First-principles data

zinc-blende GaN (space group F-43m), Si substituting for Ga, 1 in 16 / PBE / unit-cell parameter a 4.547 angstrom / average bond length at the dopant site (4 nearest neighbors) 1.797 angstrom / relative change in volume per atom -0.128 %
carbon (C) (space group Fd-3m) / HSE06@PBE / calculated E_g 5.27 eV [measured: band gap = 5.45 eV (diamond)]
Sc2GaAl3N6 (space group Cm) / PET-MAD-S 1.6 (machine-learned potential) / bulk modulus B 177 GPa
AlCu (space group P4/mmm), neutral H at an interstitial site, 32-atom simulation cell, Al-rich chemical potentials / r²SCAN+rVV10 / defect formation energy 1.18 eV
Ag (space group Fm-3m) / revPBE (remark: doubtful: the k-mesh, or the interpolation on it, may be too coarse) / N(E) within ~0.4 eV of E_F 0.307 states/eV per atom
ScAlMgO4 (space group R3m) / LAK (remark: doubtful) / electron effective mass 2.45 mₑ
Zr2PtNi (space group P21/m) / MACE-MPA-0 (machine-learned potential) / lowest optical phonon frequency at Γ (imaginary shown as negative) 60.50 cm⁻¹
GeTi2SnO8 (space group R3m) / PBEsol (remark: doubtful) / directionally averaged hole effective mass (harmonic mean) 2.756 mₑ
zinc oxide (ZnO) (space group P42/mnm), neutral Zn interstitial, +3% biaxial (001) strain, 32-atom supercell, O-rich conditions / r²SCAN / defect formation energy 5.68 eV
In2Ga2P3Sb (space group Cmm2), neutral Sb-on-Ga antisite, 32-atom cell, chemical potentials of the pure elements / PET-OMat-S (machine-learned potential) / defect formation energy 1.65 eV
cesium hexachloropalladate(IV) (Cs2PdCl6) (space group Fm-3m) / PBEsol / direction-averaged optical dielectric constant 3.509 / polarization-averaged long-wavelength refractive index 1.873 / optical anisotropy Δn (n_e − n_o) 0.000
PbSn3O8 (space group Cmmm), neutral Sn vacancy (site 1 of 2), 24 atoms/cell / vdW-DF-cx / total spin moment m_s of the cell 4 μ_B / maximum atom-resolved spin moment 0.656 μ_B
tetragonal scheelite BVO(001), thickness t = 11.6 Å / PBEsol / ionization energy 7.22 eV
HfZrTi2VN5 (space group Imm2) / r²SCAN (remark: doubtful: it includes the strain energy of another functional's geometry) / mixing energy relative to Zr2Ti2VN5 and Hf2Ti2VN5 in the Imm2 structure -1.184 meV/atom
Sn2GeSi (space group P3m1), neutral H at an interstitial site, 36-atom supercell at -0.75% equibiaxial strain parallel to (0001), pure elements as reservoirs / r²SCAN (remark: doubtful: it includes the strain energy of another functional's geometry) / defect formation energy 1.14 eV
Rb3AgCr2O8 (space group P-3m1) / PBE / formation energy -1.81 eV/atom
Ti4Ni3PtSi4 (space group P-43m) / PBE / Voigt–Reuss–Hill shear modulus 84.32 GPa / E_VRH 214.9 GPa / highest Gamma-point phonon wavenumber of the calculated cell 394.9 cm⁻¹ / mixing energy relative to TiNiSi and TiPtSi in the F-43m structure 15.16 meV/atom / VRH Poisson's ratio 0.274 / longitudinal wave velocity of the polycrystalline aggregate 6.625 km/s
GST (Ge2Sb2Te5) (space group Cm), (010) face, thickness t = 9.2 Å / PBE / ⟨d_NN⟩ 2.814 angstrom / geometric slab thickness excluding atomic radii 6.767 angstrom / shortest interatomic contact 2.707 angstrom
Li2HOI(001) (space group Pnma), thickness t = 9.7 Å / r²SCAN / ionization energy 6.02 eV
ZnSnSb2 (space group P-4m2), (001) surface, 9.4 Å film / PBEsol / surface energy 0.20 J m-2
GeHfSiN4 (space group Pm) / r²SCAN (remark: doubtful: it includes the strain energy of another functional's geometry) / mixing energy relative to GeSi2N4 and GeHf2N4 in the Pm structure 45.30 meV/atom
bcc tantalum / PBE / N(E) within ~0.2 eV of E_F 1.306 states/eV per atom / average electron speed at the Fermi level 6.119 10⁵ m/s
Fe3NiB2(110) (space group Fmm2), thickness t = 7.0 Å / PBE / net magnetization 1.06 μB per atom
CaZn2Ge2 (space group P4/nmm) / PBE+D3(BJ) / N(E) within ~0.2 eV of E_F 0.191 states/eV per atom
Sb2STe2 (space group C2/m) / PBE+D3(BJ) / average layer-to-layer distance 8.995 angstrom
RuCoGaAl(110) (space group P4mm), thickness t = 6.3 Å / PBE / work function Φ 4.77 eV
CsCl-type MnRh / PW91 (remark: doubtful: it includes the strain energy of another functional's geometry) / formation energy -0.24 eV/atom
Nb3Mo4 (space group C2/m), (001) surface, 14.2 Å film / LDA (remark: doubtful: it includes the strain energy of another functional's geometry) / surface energy 3.45 J m-2
InAlN2 (space group I-42d), (110) surface, 10.0 Å film / PET-OMAD-S (machine-learned potential) / surface energy 1.86 J m-2
RuAl2N3(010) (space group Pmmn), thickness t = 8.3 Å / PBEsol / ⟨d_NN⟩ 2.009 angstrom / geometric slab thickness excluding atomic radii 6.351 angstrom / shortest interatomic contact 1.971 angstrom
NbSSe, sheet / GFN1-xTB (tight binding) / N(E) within ~0.4 eV of E_F 0.983 states/eV per atom
In2Al5 (space group C2/m) / LDA / N(E) within ~0.2 eV of E_F 0.396 states/eV per atom